Calculated properties

HSE06 on r2SCAN geometries run on amorphous form of InGaZnO₄, H atom (neighbours Ga at 1.66 Å (which has 3 O), Zn at 1.86 Å (3 O); nearest O at 2.74 and 2.77 Å) at an O vacancy holding one H (charge +1; as H on metal; the missing O was bonded to 1 In, 1 Ga and 1 Zn; nearest metals Ga at 2.0 Å, Zn at 2.0 Å, In at 2.5 Å, Zn at 3.2 Å and In at 3.4 Å) (remark: such values missed their lab check, which had only other elements; a learned potential made the glass) finished: quadrupole coupling C_Q of ²H = 0.051 MHz, field-gradient asymmetry η = 0.54